With r2SCAN+rVV10, we obtain for an antipolar o-HfO<sub>2</sub> (010) film (Pbca, freestanding, 6 cation layers thick) (orientation given in the axes of a 10.0 × 5.2 × 5.0 Å cell, both faces clean) (remark: not checked against measurements) a mean bond length in cation layer 1 (counted from the surface, mean of both faces) of 2.047 Å, a mean bond length in cation layer 2 (counted from the surface, mean of both faces) of 2.123 Å and a mean bond length in cation layer 3 (counted from the surface, mean of both faces) of 2.131 Å.